Computed values

LC-ωPBE-D3(BJ)/SMD//B3LYP-D4 predicts that the aqueous cleavage of the Si-H bond of Si-H at a corner of a ten-atom cage cut from silicon and capped with H, as on a (111) face (a cluster model of silicon) by OH⁻ with N(CH3)4⁺ (with 3 extra waters treated explicitly, 1 mol L⁻¹ preassembled etchant, via an associative path other than the lowest path identified) (remark: this method missed its lab check) has a Gibbs energy of activation at 25 °C taken as the largest increase from the reactants or any preceding minimum of 81.7 kJ/mol.
DLPNO-CCSD(T)/CBS//B3LYP-D4 plus ωB97M-V/SMD solvation gives the aqueous cleavage of the Si-Si bond of SiF3-SiH2PH2 (a cluster model of phosphorus-doped silicon) by OH⁻ (3 further explicit waters, etchant at 1 mol/L, an alternative to the lowest path found, associative path) (remark: this method missed its lab check; rough, as a constrained structure stands in for a saddle) a Gibbs energy of activation at 25 °C taken as the largest increase from the reactants or any preceding minimum of 70.1 kJ/mol.
r2SCAN-D4/SMD//B3LYP-D4 predicts that the aqueous cleavage of the Si-B bond of SiF3-BH3⁻ (a cluster model of boron-doped silicon) by HF (3 added explicit waters, c(etchant) = 1 mol/L, along the associative path) (remark: this method missed its lab check) has a Gibbs energy of activation at 25 °C taken as the largest increase from the reactants or any preceding minimum of 108.9 kJ/mol and a common logarithm of the transition-state theory (TST) rate per bond per second in 1 molar etchant at 25 °C of -6.3.
LC-ωPBE-D3(BJ)/SMD//B3LYP-D4 gives the aqueous cleavage of the Si-N bond of Si(NHSiH$_{3}$)$_{2}$(OH)-NHSiH$_{3}$ (a cluster model of silicon nitride) by acetic acid (3 extra explicit H2O, [etchant] = 1 M, associative alternative to the lowest pathway found) (remark: this method missed its lab check; ωB97M-V's Si-N barriers are far below those from measured etch rates) a Gibbs energy of activation at 25 °C taken as the largest increase from the reactants or any preceding minimum of 60.4 kJ/mol.
ωB97M-V/SMD//B3LYP-D4 gives the splitting of Zn(OH)(H$_{2}$O)$_{2}$-OIn(OH)$_{2}$(H$_{2}$O) at the Zn-O linkage by aqueous HF etchant (cluster model for IGZO, ITO and other In, Ga, Zn or Sn oxides) (explicit solvation by 3 further H2O, 1 mol dm⁻³ etchant, mechanism in which the metal first coordinates the new ligand) (remark: this method missed its lab check; the metal has fewer neighbors than in many solids, so may react far more easily than its film; the metal may hold too few waters; ωB97M-V's barriers on metals are below measured ones; forms with a further bridge, which can be much lower, were left out) a Gibbs energy of activation at 25 °C taken as the largest increase from the reactants or any preceding minimum of 36.3 kJ/mol and a common logarithm of the transition-state theory (TST) rate per bond per second in 1 molar etchant at 25 °C of 6.4.
ωB97M-V/SMD//B3LYP-D4 predicts that the aqueous cleavage of the Si-N bond of SiH3-NHSiH3 (a cluster model of hydrogen-rich nitride or polysilazane) by H3PO4 (3 further explicit waters, etchant at 1 mol/L, associative path) (remark: this method missed its lab check; rough, as its top isn't a saddle; ωB97M-V's Si-N barriers are far below those from measured etch rates) has a Gibbs energy of activation at 25 °C taken as the largest increase from the reactants or any preceding minimum of 54.0 kJ/mol, a common logarithm of the transition-state theory (TST) rate per bond per second in 1 molar etchant at 25 °C of 3.3 and a log10 of the bimolecular Eyring rate constant per bond (L mol⁻¹ s⁻¹, 25 °C, dilute limit) of 3.3.
ωB97M-V/C-PCM//B3LYP-D4 predicts that HF$_{2}$⁻-mediated Si–O bond scission in the SiO$_{2}$ model cluster Si(OSiH$_{3}$)F$_{2}$-OSiH$_{3}$ in water (1 further explicit water, etchant at 1 mol/L, a second alternative to the lowest path found, associative path) (remark: this method missed its lab check; with so few waters the barrier may be far off) has a Gibbs energy of activation at 25 °C taken as the largest increase from the reactants or any preceding minimum of 46.6 kJ/mol.
ωB97M-V/C-PCM//B3LYP-D4 gives the aqueous cleavage of the Si-Si bond of SiH$_{2}$(NH$_{2}$)-SiH$_{3}$ (a cluster model of silicon-rich nitride) by OH⁻ (3 added explicit waters, c(etchant) = 1 mol/L, along the associative path) (remark: this method missed its lab check) a Gibbs energy of activation at 25 °C taken as the largest increase from the reactants or any preceding minimum of 39.9 kJ/mol and a common logarithm of the transition-state theory (TST) rate per bond per second in 1 molar etchant at 25 °C of 5.8.
r2SCAN-D4/SMD//B3LYP-D4 predicts that Si–N hydrolysis at SiF$_{2}$-NH in cyclic SiF$_{2}$NH(SiH$_{2}$NH)$_{2}$ (silicon nitride cluster model, aq, H$_{3}$PO$_{4}$-assisted) (3 extra explicit H2O, [etchant] = 1 M, associative alternative to the lowest pathway found) (remark: this method missed its lab check; the vibrations don't confirm a saddle; ωB97M-V's Si-N barriers are far below those from measured etch rates) has a Gibbs energy of activation at 25 °C taken as the largest increase from the reactants or any preceding minimum of 73.6 kJ/mol.
ωB97M-V/C-PCM//B3LYP-D4 predicts that the Si(OH)$_{2}$O(SiH$_{2}$O) ring + OH⁻ reaction (aqueous, Si-O cleavage at Si(OH)$_{2}$-O, strained SiO$_{2}$ cluster model) (3 additional explicit water molecules, 1 M etchant, associative mechanism, second alternative to the lowest pathway found) (remark: this method missed its lab check) has a Gibbs energy of activation at 25 °C taken as the largest increase from the reactants or any preceding minimum of 46.9 kJ/mol.
LC-ωPBE-D3(BJ)/SMD//B3LYP-D4 predicts that the aqueous cleavage of the Si-O bond of SiF$_{3}$-OSi(CH$_{3}$)$_{3}$ (a cluster model of a silylated oxide or low-k film) by water (model with 3 extra explicit waters, reacting associatively in pure water) (remark: this method missed its lab check) has a Gibbs energy of activation at 25 °C taken as the largest increase from the reactants or any preceding minimum of 44.3 kJ/mol and a log10 of the pseudo-first-order Eyring rate constant per bond in s⁻¹ at 25 °C in pure water of 5.0.
ωB97M-V/C-PCM//B3LYP-D4 predicts that aqueous F⁻ cleavage of the B-N bond of the B(NH$_{2}$)$_{2}$-NHB(NH$_{2}$)$_{2}$ cluster, a model of boron nitride (3 added explicit waters, c(etchant) = 1 mol/L, along the associative path) (remark: this method missed its lab check) has a Gibbs energy of activation at 25 °C taken as the largest increase from the reactants or any preceding minimum of 129.2 kJ/mol and a common logarithm of the transition-state theory (TST) rate per bond per second in 1 molar etchant at 25 °C of -9.8.
r2SCAN-D4/SMD//B3LYP-D4 predicts that the aqueous oxidation of the Si-H bond of Si(SiH$_{3}$)$_{2}$(OH)-H (a cluster model of silicon) by H$_{2}$O$_{2}$ with NH$_{3}$ (microsolvated by 3 additional waters, 1 M etchant with its components preassociated, oxidation via a stepwise route) (remark: this method missed its lab check) has a Gibbs energy of activation at 25 °C taken as the largest increase from the reactants or any preceding minimum of 47.5 kJ/mol and a log10(k$_{Eyring}$/s⁻¹) per bond at 25 °C with 1 mol/L pre-associated etchant of 4.5.
DLPNO-CCSD(T)/CBS//B3LYP-D4 plus ωB97M-V/SMD solvation gives the aqueous cleavage of the Si-As bond of SiH2(OH)-AsH2 (a cluster model of arsenic-doped silicon) by acid hydrolysis with H3O⁺ (3 further explicit waters, etchant at 1 mol/L, associative path) (remark: this method missed its lab check; probably too high, as the hydronium must stay beside the bond) a Gibbs energy of activation at 25 °C taken as the largest increase from the reactants or any preceding minimum of 93.3 kJ/mol and a common logarithm of the transition-state theory (TST) rate per bond per second in 1 molar etchant at 25 °C of -3.5.
DLPNO-CCSD(T)/CBS//B3LYP-D4 plus ωB97M-V/SMD solvation gives the aqueous oxidation of the Si-P bond of SiH2(OH)-PH2 (a cluster model of phosphorus-doped silicon) by H2O2 with HCl (microsolvated by 3 additional waters, 1 M etchant with its components preassociated, oxidation via a stepwise route) (remark: this method missed its lab check) a Gibbs energy of activation at 25 °C taken as the largest increase from the reactants or any preceding minimum of 87.0 kJ/mol and a log10(k$_{Eyring}$/s⁻¹) per bond at 25 °C with 1 mol/L pre-associated etchant of -2.4.
PBE0-D3(BJ)/SMD//B3LYP-D4 gives the oxidative attack of HO$_{2}$⁻ on the Si–Si bond of the SiF$_{3}$–SiH$_{2}$SiH$_{3}$ cluster model of Si in water (extra explicit H2O: 3, etchant: 1 mol/L, reaction type: multistep oxidation) (remark: this method missed its lab check; another path, with a much lower barrier, may be taken instead) a Gibbs energy of activation at 25 °C taken as the largest increase from the reactants or any preceding minimum of 61.8 kJ/mol and a common logarithm of the transition-state theory (TST) rate per bond per second in 1 molar etchant at 25 °C of 2.0.
PBE0-D3(BJ)/SMD//B3LYP-D4 gives the aqueous oxidation of the Si-Si bond of SiH2-SiH2 in the ring SiH2(SiH2)4 (a cluster model of amorphous silicon) by peracetic acid (extra explicit H2O: 3, etchant: 1 mol/L, reaction type: multistep oxidation) (remark: this method missed its lab check) a Gibbs energy of activation at 25 °C taken as the largest increase from the reactants or any preceding minimum of 99.2 kJ/mol and a common logarithm of the transition-state theory (TST) rate per bond per second in 1 molar etchant at 25 °C of -4.6.
ωB97M-V/C-PCM//B3LYP-D4 predicts that the aqueous cleavage of the Si-O bond of Si(OH)3-OC2H5 (a cluster model of deposited SiO2) by HF with H3O⁺ (3 additional explicit water molecules, 1 M preassociated etchant, associative pathway) (remark: this method missed its lab check) has a Gibbs energy of activation at 25 °C taken as the largest increase from the reactants or any preceding minimum of 65.2 kJ/mol and a log10(k$_{Eyring}$/s⁻¹) per bond at 25 °C with 1 mol/L pre-associated etchant of 1.4.
ωB97M-V/C-PCM//B3LYP-D4 predicts that oxidation by aqueous H$_{2}$SO$_{5}$ of the Si–H bond in SiGe modeled as a SiH(GeH$_{3}$)$_{2}$–H cluster (+3 explicit H2O, [preassociated etchant] = 1 M, one-step oxidation) (remark: this method missed its lab check; B3LYP-D4 and ωB97M-V disagree, so the saddle may be misplaced; probably too high, as this functional overestimates saddles with a long O-O bond) has a Gibbs energy of activation at 25 °C taken as the largest increase from the reactants or any preceding minimum of 166.2 kJ/mol and a log10(k$_{Eyring}$/s⁻¹) per bond at 25 °C with 1 mol/L pre-associated etchant of -16.3.
r2SCAN-D4/SMD//B3LYP-D4 gives the aqueous-phase oxidation of Ge(OH)$_{3}$-SiH$_{3}$ at its Ge-Si bond by a peracetic acid/HF mixture (SiGe cluster model) (microsolvated by 3 additional waters, 1 M etchant with its components preassociated, oxidation via a stepwise route) (remark: this method missed its lab check; ωB97M-V's barriers for Ge and SiGe are far above those from measured etch rates) a maximum Gibbs energy rise from the reactants or any on- or off-path minimum to a later transition state at 25 °C of 57.2 kJ/mol and a log10(k$_{Eyring}$/s⁻¹) per bond at 25 °C with 1 mol/L pre-associated etchant of 2.8.
ωB97M-V/C-PCM//B3LYP-D4 predicts that aqueous Sc-N scission with F⁻ as the etching species (Sc(OH)F(H$_{2}$O)-NHSc(OH)$_{2}$(H$_{2}$O) cluster for ScN) (explicit solvation by 3 further H2O, 1 mol dm⁻³ etchant, mechanism in which the metal first coordinates the new ligand) (remark: this method missed its lab check; the metal has fewer neighbors than in many solids, so may react far more easily than its film; the metal may hold too few waters; ωB97M-V's barriers on metals are below measured ones; forms with a further bridge, which can be much lower, were left out) has a Gibbs energy of activation at 25 °C taken as the largest increase from the reactants or any preceding minimum of 52.0 kJ/mol and a common logarithm of the transition-state theory (TST) rate per bond per second in 1 molar etchant at 25 °C of 3.7.
PBE0-D3(BJ)/SMD//B3LYP-D4 predicts that the aqueous cleavage of the Si-As bond of SiH2(OH)-AsH2 (a cluster model of arsenic-doped silicon) by HF with H3O⁺ (3 further explicit waters, etchant at 1 mol/L, its parts already together, associative path) (remark: this method missed its lab check) has a Gibbs energy of activation at 25 °C taken as the largest increase from the reactants or any preceding minimum of 52.5 kJ/mol and a log10(k$_{Eyring}$/s⁻¹) per bond at 25 °C with 1 mol/L pre-associated etchant of 3.6.
LC-ωPBE-D3(BJ)/SMD//B3LYP-D4 gives the aqueous cleavage of the Sn-O bond of Sn(CH3)2(OH)-OSn(OH)2CH3 (a cluster model of a tin-oxo resist) by acid hydrolysis with H3O⁺ (hydrolysis reaction, 3 additional explicit waters, etchant concentration 1 mol/L) (remark: this method missed its lab check; rough, as its top isn't a saddle; the metal has fewer neighbors than in many solids, so may react far more easily than its film; the metal may hold too few waters; ωB97M-V's barriers on metals are below measured ones; forms with a further bridge, which can be much lower, were left out) a Gibbs energy of activation at 25 °C taken as the largest increase from the reactants or any preceding minimum of 33.0 kJ/mol and a common logarithm of the transition-state theory (TST) rate per bond per second in 1 molar etchant at 25 °C of 7.0.
ωB97M-V/C-PCM//B3LYP-D4 gives OH⁻-mediated Ge–O bond scission in the GeO$_{2}$ model cluster Ge(OH)$_{3}$-OGe(OH)$_{3}$ in water (1 further explicit water, etchant at 1 mol/L, associative path) (remark: this method missed its lab check; with so few waters the barrier may be far off) a Gibbs energy of activation at 25 °C taken as the largest increase from the reactants or any preceding minimum of 39.5 kJ/mol and a common logarithm of the transition-state theory (TST) rate per bond per second in 1 molar etchant at 25 °C of 5.9.
LC-ωPBE-D3(BJ)/SMD//B3LYP-D4 predicts that the aqueous cleavage of the Si-N bond of Si(NH2)3-NH2 (a cluster model of silicon nitride) by HF (4 further explicit waters, etchant at 1 mol/L, an alternative to the lowest path found, associative path) (remark: this method missed its lab check; ωB97M-V's Si-N barriers are far below those from measured etch rates) has a Gibbs energy of activation at 25 °C taken as the largest increase from the reactants or any preceding minimum of 27.6 kJ/mol.
PBE0-D3(BJ)/SMD//B3LYP-D4 predicts that OH⁻-mediated Si–N bond scission in the SiCN model cluster Si(OH)$_{3}$-N(CH$_{3}$)SiH$_{3}$ in water (3 added explicit waters, c(etchant) = 1 mol/L, along the associative path) (remark: this method missed its lab check; ωB97M-V's Si-N barriers are far below those from measured etch rates) has a Gibbs energy of activation at 25 °C taken as the largest increase from the reactants or any preceding minimum of 68.3 kJ/mol and a common logarithm of the transition-state theory (TST) rate per bond per second in 1 molar etchant at 25 °C of 0.8.
ωB97M-V/SMD//B3LYP-D4 gives the aqueous cleavage of the Si-H bond of SiH(NH2)2-H (a cluster model of hydrogen-rich nitride or polysilazane) by water (+3 explicit H2O, pure H2O, associative, not the lowest path found) (remark: this method missed its lab check) a Gibbs energy of activation at 25 °C taken as the largest increase from the reactants or any preceding minimum of 83.7 kJ/mol.
r2SCAN-D4/SMD//B3LYP-D4 predicts that the nucleophilic cleavage by F⁻ of the Si–N bond in the Si(NHSiH$_{3}$)F$_{2}$-NHSiH$_{3}$ cluster model of Si3N4 in aqueous media (3 extra explicit H2O, [etchant] = 1 M, associative alternative to the lowest pathway found) (remark: this method missed its lab check; ωB97M-V's Si-N barriers are far below those from measured etch rates) has a Gibbs energy of activation at 25 °C taken as the largest increase from the reactants or any preceding minimum of 60.4 kJ/mol.
ωB97M-V/C-PCM//B3LYP-D4 gives Ge-N scission by HF$_{2}$⁻ at an oxidized Ge nitride surface (aqueous, cluster model GeF$_{3}$-NHGe(OH)$_{3}$) (3 extra explicit H2O, [etchant] = 1 M, associative alternative to the lowest pathway found) (remark: this method missed its lab check; rough, as a constrained structure stands in for a saddle) a Gibbs energy of activation at 25 °C taken as the largest increase from the reactants or any preceding minimum of 40.0 kJ/mol.
ωB97M-V/SMD//B3LYP-D4 predicts that the aqueous cleavage of the Si-Si bond of SiH(OH)2-SiH3 (a cluster model of silicon) by water (helped by NH3) (3 further explicit waters, etchant at 1 mol/L, associative path) (remark: this method missed its lab check) has a Gibbs energy of activation at 25 °C taken as the largest increase from the reactants or any preceding minimum of 54.1 kJ/mol, a common logarithm of the transition-state theory (TST) rate per bond per second in 1 molar etchant at 25 °C of 3.3 and a log10 of the bimolecular Eyring rate constant per bond (L mol⁻¹ s⁻¹, 25 °C, dilute limit) of 3.3.
LC-ωPBE-D3(BJ)/SMD//B3LYP-D4 predicts that the aqueous cleavage of the Si-Si bond of Si(SiH3)2(OH)-SiH3 (a cluster model of silicon) by water (helped by NH3) (3 further explicit waters, etchant at 1 mol/L, direct path with no adduct) (remark: this method missed its lab check) has a Gibbs energy of activation at 25 °C taken as the largest increase from the reactants or any preceding minimum of 68.7 kJ/mol and a common logarithm of the transition-state theory (TST) rate per bond per second in 1 molar etchant at 25 °C of 0.8.
ωB97M-V/C-PCM//B3LYP-D4 predicts that the nucleophilic cleavage by F⁻ of the Si–N bond in the Si(OH)$_{3}$-NHSi(NH$_{2}$)$_{3}$ cluster model of Si3N4 in aqueous media (3 extra explicit H2O, [etchant] = 1 M, associative alternative to the lowest pathway found) (remark: this method missed its lab check; ωB97M-V's Si-N barriers are far below those from measured etch rates) has a Gibbs energy of activation at 25 °C taken as the largest increase from the reactants or any preceding minimum of 75.2 kJ/mol.